DFT results

crystal & case & functional & remark & result \\
\hline
clean Cu(111) & reaction HfCp(NMe2)3 → C11H22HfN3* + H* (by C-H scission; HfCp(NMe2)3 = (cyclopentadienyl)tris(dimethylamido)hafnium) at a full inhibitor layer of iodoethane (bound by EtI → C2H5* + I*; 2.7 per nm²), less one molecule per cell,, 1.48 nm² cell, gas at 10 Pa & transition-state theory on rev-vdW-DF2//r2SCAN+rVV10 & not checked against measurements; a product has no bond to the surface, and might desorb; with estimated vibrations & lg(k_rev/s⁻¹), T = 250 °C 11.0 \\
clean Ru(0001) & reaction Ru(tmm)(CO)3 → Ru(tmm)(CO)2* + CO* (Ru(tmm)(CO)3 = tricarbonyl(trimethylenemethane)ruthenium) at a full inhibitor layer of trimethoxy(propyl)silane (bound by Si(nPr)(OMe)3 → SiC6H15O3* + ½ H2; 1.9 per nm²), less one molecule per cell,, 1.57 nm² cell, gas at 10 Pa & transition-state theory on rev-vdW-DF2//r2SCAN+rVV10 & not checked against measurements; other bonds change too; with estimated vibrations & lg(k_rev/s⁻¹), T = 250 °C 11.6; log10 of the reaction probability at 250 °C 0.0 \\